Simulation summary

compound, space group, case, functional, remark, WF [eV], lab value
GdCu, -, "(110)-oriented film, roughly 12 Å in thickness, outermost Cu sites occupied by In", HSE06, -, 3.49, -
rhombohedral InSbTe2, No. 166, "(10-10) surface plane, 5.1 Å thick film", HISS, doubtful, 4.58, -
cubic PtSbAs, No. 198, "(001) surface plane, 15.6 Å thick film", PBEsol, -, 4.91, -
TaCuZn2, -, "(110)-oriented film, roughly 8 Å in thickness, outermost Cu sites occupied by Au", WC, -, 4.12, -
tetragonal TaNbWMo, No. 99, "(110) surface plane, 11.3 Å thick film", LDA, -, 4.81, -
Zr2TiCu, -, "(110) film, about 11 Å thick, with Ag for the outermost Cu", optB88-vdW, -, 4.17, -
La4Sc, -, "(110)-oriented film, roughly 8 Å in thickness, a {100} face of the cubic parent, outermost lanthanum substituted with lutetium", HSE06, -, 2.77, -
V2Au3, P4/nmm, "(110) surface, 4.6 Å film", r2SCAN, not the ground state; doubtful, 4.51, -
tetragonal Y4AsTe3, No. 139, "(100) surface plane, 15.0 Å thick film", rev-vdW-DF2, -, 3.27, -
Sc2Bi2Sb2Te9, -, "neutral Sb-on-Te antisite (site 8 of 9) in a sheet, 30-atom simulation cell", r2SCAN, doubtful, 5.38, -
Hf2PtSe4Te2, -, "substitutional I impurity at the Te site (next to 2 Hf and 1 Pt) in a sheet, 1 out of 10", HSE06, doubtful, 5.14, -
ErIr2Si2, I4/mmm, "(100) surface, 4.0 Å film", r2SCAN+SOC, -, 4.48, -
CoTeS, -, two-dimensional structure, HSE06, doubtful, 4.71, -
NbMoSe4, C2/m, "sheet, 3 layers", LDA, -, 5.81, -
tetragonal MnAu2Ag, No. 119, "(100) surface plane, 6.0 Å thick film", HSE06, -, 4.40, -
tetragonal ScZrAl, No. 107, "(110) surface plane, 11.1 Å thick film", r2SCAN, -, 3.62, -
SrScP, -, "(100)-oriented film, roughly 10 angstroms thick, using the ordered phase's crystallographic axes, outermost scandium atoms replaced by zirconium", r2SCAN, -, 3.35, -
Sc2N, -, "(001)-oriented film, roughly 7 Å in thickness, outermost Sc sites occupied by Ga", HSE06, doubtful, 2.96, -
tetragonal Nb3B2, No. 127, "(101) surface plane, 7.2 Å thick film", BEEF-vdW, -, 3.95, Nb3B2 (P4/mbm): work function 3.37 eV (298 K)
tetragonal HfNbSn, No. 139, "(001) surface plane, 15.2 Å thick film", PBEsol, -, 3.81, -
rhombohedral YZrHCl, No. 160, "(11-20) surface plane, 5.3 Å thick film", optB88-vdW, -, 3.24, -
rhombohedral Ti4C3O, No. 166, "(11-20) surface plane, 6.1 Å thick film", MS0, -, 3.46, -
tetragonal Nb2Ir2In, No. 127, "(100) surface plane, 11.5 Å thick film", HSE06, -, 4.16, -
monoclinic Au3Sn2Bi, No. 11, "(010) surface plane, 4.2 Å thick film", PBEsol, -, 4.26, -
La2Y3, R-3m, "(10-11) surface, 9.3 Å film", BEEF-vdW, -, 3.16, -
orthorhombic MgHf2In3, No. 65, "(100) surface plane, 4.2 Å thick film", r2SCAN, -, 3.89, -
ZrW2MoN2, P4mm, "(110) surface, 6.4 Å film", r2SCAN+rVV10, -, 3.96, -
tetragonal ordered Ta0.625Nb0.375, No. 123, "(110) surface plane, 9.3 Å thick film", HSE06, -, 4.85, -
AmP, Fm-3m, "(001) surface, 11.2 Å film", r2SCAN, -, 3.85, -
cubic Mn3Rh, No. 221, "(111) surface plane, 10.3 Å thick film", HSE06, doubtful, 4.83, -
Mg3TiRh4, R-3m, "(11-20) surface, 4.3 Å film", r2SCAN, -, 4.21, -
MgCu3Zn2, P63/mmc, "(10-10) surface, 10.8 Å film", WC, -, 3.78, -